{"formula": "alpha-Al2O3", "sg": "R-3c", "case": "Ga on Al's site next to Mg on Al's site, charge 0, spin 1/2, about C1 symmetry, nucleus: O with 2 Al at 1.84 to 1.95 Å and 1 Mg at 2.02 Å, with the most spin", "xc": "PBEsol on HSE06 geometries", "a_iso(¹⁷O) [MHz]": -22.2, "A_dip(¹⁷O) (A∥ = A_iso + 2A_dip) [MHz]": -73.7, "eQV_zz/h at the ¹⁷O nucleus [MHz]": -8.32, "N↑ − N↓ in the atom's Voronoi cell [electrons]": 0.477}